[r2SCAN+rVV10] Cs2S2Se3 in #12: interband contribution to ε2 at 0.5 eV = 0.47, interband contribution to ε2 at 0.75 eV = 1.3, interband contribution to ε2 at 1 eV = 2.1, interband contribution to ε2 at 1.25 eV = 2.0, interband contribution to ε2 at 1.5 eV = 2.1, interband contribution to ε2 at 2 eV = 3.8
[HSE] NpO6PrRb2 in #225 (remark: 4f levels left out): calculated minimum vertical gap between the valence and conduction bands = 3.17 eV, bandgap calculated with spin–orbit coupling (SOC) = 2.73 eV, calculated smallest same-k valence-to-conduction gap with SOC = 2.75 eV
[r2SCAN+U] Mg14NiO16Zn in #123: effective mass of holes in the a–b plane = 15 m₀, c-axis hole mass mh,c = 0.76 m₀
[r²SCAN] HfIn3Na3S8 in #166: me* = 0.55 m₀